| Crystal | Space group | Case | Method | Remark | Result |
|---|---|---|---|---|---|
| dissociation of ClF$_2$⁻ into ClF⁻ and F in the gas phase | - | - | ωB97M-V//ωB97X-D3(BJ) | not checked against measurements | E$_{diss}$ at 0 K 3.02 eV |
| the MnP-type NiSi(010) / 7 H atoms per nm² / MnP-type NiSi(010) junction | - | listed from the bottom up, close-packed rows parallel | r2SCAN | this method missed its lab check; an idealized interface; the parted faces rebuild; a lower structure may exist | work of separation for the easiest cleavage plane 2.75 J m⁻² |
| −3.0% biaxially strained Si(001)-2×1 with H termination | - | neutral Sn atom on Si's site, 2.22 nm² cell | r2SCAN+rVV10 | its k-points omit Γ, so the gap may be too wide | highest occupied level of the slab (with Sn in the top atomic layer, relative to vacuum) -4.87 eV; lowest unoccupied level of the slab (with Sn in the top atomic layer, relative to vacuum) -3.74 eV; highest occupied level of the slab (with Sn in the second atomic layer, relative to vacuum) -4.87 eV; lowest unoccupied level of the slab (with Sn in the second atomic layer, relative to vacuum) -3.74 eV |
| bare α-MoO3(010) | - | ligand transfer O* + SOCl2 → O-SOCl* + Cl*, which hands Cl to a top Mo atom (originally bonded to 6 O), 1.29 nm² cell | transition-state theory on rev-vdW-DF2//r2SCAN+rVV10 | not checked against measurements; a lower path may exist; the slab may be too thin | base-10 logarithm of the forward rate per unoccupied site in s⁻¹, from the gas at 1 Torr, 150 °C -19.0; base-10 logarithm of the forward rate per unoccupied site in s⁻¹, from the gas at 1 Torr, 250 °C -15.3; base-10 logarithm of the forward rate per unoccupied site in s⁻¹, from the gas at 1 Torr, 350 °C -12.7; common logarithm of the elementary-step rate constant in s⁻¹ at 150 °C, referenced to the adsorbed state -9.5; common logarithm of the elementary-step rate constant in s⁻¹ at 250 °C, referenced to the adsorbed state -5.5; common logarithm of the elementary-step rate constant in s⁻¹ at 350 °C, referenced to the adsorbed state -2.8 |
| non-crystalline InGaZnO$_4$ | - | In atom (bonded to 6 O; 3.70 Å from the defect) at an O vacancy holding one H (charge +1; as H on metal; the missing O was bonded to 1 In, 1 Ga and 2 Zn; nearest metals Ga at 1.9 Å, In at 2.3 Å, Zn at 2.6 Å, Zn at 3.1 Å and In at 3.6 Å) | r2SCAN | not checked against measurements; a learned potential made the glass; includes a lasting rearrangement of the glass; without the cell's charged background, about 0.2 eV higher per unit of positive charge; with the core hole its sign may differ | initial-state contribution to the In 1s binding energy shift from the average over In atoms in the defect-free film -0.59 eV; change in the atom's initial-state In 1s binding energy on introducing the defect -0.34 eV |
| Pd$_5$InP | P4/mmm | r2SCAN structure | LAK + Boltzmann transport with a constant mean free path | not checked against measurements | [ρ(B) − ρ(0)]/ρ(0) (orbital, B ⊥ J, mean of three axes, Bλ = 100 T nm) 1.0 %; [ρ(B) − ρ(0)]/ρ(0) (orbital, B ⊥ J, mean of three axes, Bλ = 1000 T nm) 39 %; orbital contribution to the longitudinal magnetoresistance at Bλ = 100 T nm, averaged over x, y and z 0.24 %; orbital contribution to the longitudinal magnetoresistance at Bλ = 1000 T nm, averaged over x, y and z 9.1 % |
| gas-phase reaction Ge(allyl)Me3 → GeMe3 + allyl | - | - | a collision-limit estimate on r2SCAN-D4//PBE0-D3(BJ) | not checked against measurements | upper limit of log10 k∞ (k∞ in s⁻¹) at 200 °C -7.9; upper limit of log10 k∞ (k∞ in s⁻¹) at 300 °C -3.3; upper limit of log10 k∞ (k∞ in s⁻¹) at 400 °C 0.0 |
| hydroxylated monoclinic ZrO2(-111), with 4.5 bridging OH per nm², carrying the product of O-H* + RuCp2 → O-Ru(C5H5)* + CpH | - | reaction Ru(C5H5)* + H2 → RuH* + CpH, 1.33 nm² cell | ωB97M-V//r2SCAN+rVV10 | not checked against measurements; a lower path may exist; the precursor's own reaction is doubtful | activation barrier relative to the adsorbed state 2.41 eV; transition-state energy relative to the separated reactants 2.30 eV |
| GaN | - | substitutional scandium impurity at the gallium site next to a vacancy on the nitrogen sublattice (ScGa–VN), net spin 0 μB at charge +1 and 1 μB at charge 0 | DD-r2SCAN | such values missed their lab check | relaxation energy in charge state +1, from the equilibrium geometry of charge state 0 0.67 eV; dimensionless Huang–Rhys coupling constant S for the defect relaxing in charge state +1 from its charge 0 geometry 20; effective phonon frequency ħΩ for charge state +1 in the +1/0 configuration coordinate diagram 28 meV; relaxation energy in charge state 0, from the equilibrium geometry of charge state +1 0.66 eV; dimensionless Huang–Rhys coupling constant S for the defect relaxing in charge state 0 from its charge +1 geometry 19; effective phonon frequency ħΩ for charge state 0 in the +1/0 configuration coordinate diagram 29 meV |
| β-Si$_3$N$_4$ | P6$_3$/m | substitutional titanium impurity at the silicon site (TiSi), charge -2, spin 1, about Cs symmetry, nucleus: Ti with 5 N at 1.96 to 2.67 Å, part of the defect and with the most spin | PBEsol on HSE06 geometries | transition-metal guests' couplings missed their lab check; much of the isotropic part may be the PAW potential's error; the orbital term is left out, and may be large | isotropic hyperfine parameter a for ⁴⁷Ti 21.0 MHz |
| Cu | Fm-3m | freestanding 5.06 nm thick membrane with (110) surface orientation, made, 40 atomic layers | PBEsol on rescaled r2SCAN geometries | - | electronic density of states at the Fermi energy, N(E$_F$) 0.314 states/(eV atom) |
| bulk crystalline ZrF$_4$ | C2/c | etch reaction ZrF4(s) + 4 HCl(g) → ZrCl4(g) + 4 HF(g) | ωB97M-V//r2SCAN+rVV10 | only r2SCAN+rVV10 has a lab check's verdict | overall reaction energy per removed atom 3.50 eV |
| dissociation of adsorbed BN into B and N adatoms on Si-terminated PtSi(011) (lattice constants b < a < c) | - | - | harmonic transition-state theory on r2SCAN+rVV10//rev-vdW-DF2 | the same calculation in rev-vdW-DF2 missed its lab check on barriers; the surface itself rearranges; a lower minimum than the products' lies just after the saddle; the barrier may be far too high, as the path may not begin at the reactant's lowest pose | log10(k$_{rev}$/s⁻¹) at 300 °C, per site at unit coverages 7.4 |
| 4H-SiC | P63mc | As on Si's site next to interstitial O, 4H polytype, charge 0, spin 1/2, on the quasi-cubic site of Si, about C1 symmetry, nucleus: As with 4 C at 1.89 to 1.92 Å, part of the defect, 3.66 Å from the atom with the most spin | r2SCAN on HSE06 geometries | this charge is never the stable one; probably depends on the cell's size; rough, as it's sensitive to the k-mesh; the isotropic part lacks core polarization; in a test radical the isotropic part was over 25% off the all-electron value | ⁷⁵As isotropic hfcc 111 MHz; axial hyperfine interaction parameter b for ⁷⁵As (where A∥ = a + 2b) 1.67 MHz |
| gas-phase reaction GaCl2(OSiH3) → GaCl(OSiH3) + Cl | - | - | ωB97M(2)//PBE0-D3(BJ) | not checked against measurements | bond dissociation enthalpy at 298 K 408.1 kJ/mol |
| Pd5TlAs | P4/mmm | r2SCAN structure | r2SCAN + Boltzmann transport with a constant mean free path | not checked against measurements | [ρ(B) − ρ(0)]/ρ(0) (orbital, B ⊥ J, mean of three axes, Bλ = 100 T nm) 1.6 %; [ρ(B) − ρ(0)]/ρ(0) (orbital, B ⊥ J, mean of three axes, Bλ = 1000 T nm) 46 %; orbital contribution to the longitudinal magnetoresistance at Bλ = 100 T nm, averaged over x, y and z 0.35 %; orbital contribution to the longitudinal magnetoresistance at Bλ = 1000 T nm, averaged over x, y and z 9.9 % |
| Ti(NH)Br$_2$* fragmentation step giving TiBr$_2$* + NH* on a TiN(100) slab with an N/Ti mixed termination | - | - | rev-vdW-DF2 | this method missed its lab check; the saddle has no imaginary mode on a rigid slab; the barrier may be too low, as DFT didn't follow the whole path | forward barrier E$_a$,fwd, referenced to the adsorbed reactant 2.67 eV |
| clean molybdenum (110) surface | - | full inhibitor layer of 1,2,4-triazole (bound by triazole → C2H3N3*), 1.54 nm² cell, 2.6 molecules per nm² | RPBE//r2SCAN+rVV10 | r2SCAN+rVV10 missed its lab check on layers' densities and losses | mean reaction energy per molecule -3.03 eV; reaction energy for returning the most weakly bound molecule to the layer -2.75 eV |
| Ti at the Σ5 (210)[001] symmetric tilt grain boundary in fcc Ir | - | one solute atom per 0.83 nm² | PBEsol | the same calculation in r2SCAN missed its lab check | lowest segregation energy, referenced to a substitutional site in bulk Ir (negative values favour segregation) -0.12 eV |
| Al substituting for Hf paired with an O vacancy at the 180° domain wall on (100) in polar orthorhombic (Pca2₁) HfO$_2$ | - | with the tetragonal pattern reversed and the polar layers in register, charge +1, defect at (0, 0, 0) and (0.25, -0.25, 0.25) of the non-polar parent's cell, 3-fold O site, one defect per 51 Å² of wall | LDA on r2SCAN+rVV10 geometries | not checked against measurements; the defect changes its form as the wall passes; a layer can be half reversed, so the wall's places are only nominal; the wall slides freely from some places; the wall is held partway through a step, so it depends on the defects' spacing; uncorrected for its images' field, which can attract the wall | defect–wall interaction energy, with attraction counted as positive 0.954 eV |
| CH$_3$CHCH$_2$ on the Si-terminated C49-TiSi$_2$(021) surface (a < c < b) | - | - | r2SCAN+rVV10//rev-vdW-DF2 | the same calculation in rev-vdW-DF2 missed its lab check on binding energies | adsorption free energy in the harmonic approximation at 200 °C and 10 Pa 0.01 eV; adsorption free energy in the harmonic approximation at 300 °C and 10 Pa 0.28 eV; adsorption free energy in the harmonic approximation at 400 °C and 10 Pa 0.55 eV |
| gas-phase dissociation VCl3(OEt)⁻ → VCl3 + OEt⁻ | - | - | ωB97M-V//ωB97X-D3(BJ) | not checked against measurements | E$_{diss}$ at 0 K 5.00 eV |
| 4-layer stack of InSe in AbbA BccB AbbA BccB stacking | - | sites lettered from the bottom, anions in capitals | optB86b-vdW | not checked against measurements | interlayer gap d between layers 1 and 2 from the bottom, measured between facing atomic planes 3.012 Å; interlayer gap d between layers 2 and 3 from the bottom, measured between facing atomic planes 3.009 Å; interlayer gap d between layers 3 and 4 from the bottom, measured between facing atomic planes 3.013 Å |
| bare Mo(110) surface relative to amorphous TiO$_2$ with 4.1 OH nm⁻² | - | initial uptake of MoF6 with no inhibitor, precursor at 10 Pa | transition-state theory on rev-vdW-DF2//r2SCAN+rVV10 (no better than guessing on published processes) | this method missed its lab check on sticking probabilities; first steps on ideal surfaces, not a film's selectivity; one patch of a glass that a learned potential made; this approach missed its lab check on selectivity; uptake on Mo(110) may be too high; uptake on TiO2 may be too high | log10 of the uptake rate ratio of Mo(110) to TiO$_2$ at 250 °C 4.3; log10 of the uptake rate ratio of Mo(110) to TiO$_2$ at 400 °C 4.2; log10 of the uptake rate ratio of Mo(110) to TiO$_2$ at 550 °C 4.1 |